{"compound": "LaAsO4", "space_group": "I41/a", "system": "electrons", "method": "r²SCAN+SOC", "thermopower S with 1e+18 carriers/cm³ at 600 K [μV K⁻¹]": -745, "thermopower S with 1e+19 carriers/cm³ at 600 K [μV K⁻¹]": -547, "thermopower S with 1e+20 carriers/cm³ at 600 K [μV K⁻¹]": -354, "thermopower S with 1e+21 carriers/cm³ at 600 K [μV K⁻¹]": -174}
{"compound": "NaCl-type PrP", "system": "holes in the valence band", "method": "r²SCAN+SOC", "remark": "The undoped crystal's own electrons and holes change the coefficient by 10 μV/K or more up to 10²⁰ per cm³ at 300 K, up to 10²¹ at 600 K and up to 10²¹ at 900 K, and the second set's often at heavier doping and lower temperature too. Those values, of which some even have their sign reversed, hang on the overlap, and on giving electrons and holes the same relaxation time. r2SCAN can close a real gap. In the DFT code and without spin-orbit coupling, HSE06 gives these bands no gap", "thermopower S with 1e+18 carriers/cm³ at 600 K [μV K⁻¹]": -8, "thermopower S with 1e+19 carriers/cm³ at 600 K [μV K⁻¹]": -7, "thermopower S with 1e+20 carriers/cm³ at 600 K [μV K⁻¹]": -1, "thermopower S with 1e+21 carriers/cm³ at 600 K [μV K⁻¹]": 50}